Calculations on a surface N atom (bonded to 2 Si, and to C of the adsorbate; 2.5 Å below the adsorbate-free surface's top heavy atom) beside reacted C2H4 (inserted into a surface Si-N bond) on amorphous Si₃N₄ (NH₂: 4.3 nm⁻², NH: 4.3 nm⁻²) (adsorbed at a surface density of 0.86 × 10¹⁴ per cm²) with r2SCAN on r2SCAN+rVV10 geometries (remark: one small patch, and a learned potential made the glass; the surface is metastable, as it has a lower form; other products may be lower) yield a ground-state QTAIM charge of N of -1.91 e and a q_Bader(N) with the core hole (hole charge included) of -1.52 e.